Ca5Ag3/Si (111) contact by r²SCAN -> interface energy per unit area 0.02 J m⁻²
Hf5Si3 on Si(001), with segregated Cl by r²SCAN -> interface energy per unit area 0.83 J m⁻²
Pt3Ga on N-terminated diamond(001) by r²SCAN -> interface energy per unit area 3.98 J m⁻²
MgIn/ZnO (10-10) contact by r²SCAN -> interface energy per unit area -4.72 J m⁻²
Ti2N/c-BN (110) contact by r²SCAN -> interface energy per unit area 3.29 J m⁻²
CaAu5/c-BN (001) contact by r²SCAN -> interface energy per unit area 3.81 J m⁻²
Tb/AlP (110) contact by r²SCAN -> interface energy per unit area -1.88 J m⁻²
PtSn4/O-terminated diamond (111) contact by r²SCAN -> interface energy per unit area -1.87 J m⁻²
PtSi on Ge(110) by r²SCAN -> interface energy per unit area 0.70 J m⁻²
MgIr2 on α-Ga2O3(0001) by r²SCAN -> interface energy per unit area -0.07 J m⁻²
AuGa/3C-SiC (110) contact by r²SCAN -> interface energy per unit area 1.80 J m⁻²
ZrW2/BeTe (001) contact by r²SCAN -> interface energy per unit area 0.68 J m⁻²
Cu on ZnO(0001) by r²SCAN -> interface energy per unit area 1.34 J m⁻²
Ni5Ga3/diamond (001) contact by r²SCAN -> interface energy per unit area 3.56 J m⁻²
PtTe/6H-SiC (000-1) contact by r²SCAN -> interface energy per unit area 0.67 J m⁻²
TiCr2/BeTe (110) contact by r²SCAN -> interface energy per unit area 0.91 J m⁻²